First-principles data

Within SevenNet-0 (machine-learned potential), the (100) surface plane of V7Rh (space group I4/mmm, tetragonal) (t_film = 10.4 Å) is found to have a surface energy of 2.55 J m-2. The (100) surface plane of FeRhNi2 (space group I4/mmm, tetragonal) (t_film = 5.3 Å) was studied in DFT-r2SCAN, where its surface energy equals 2.55 J m-2.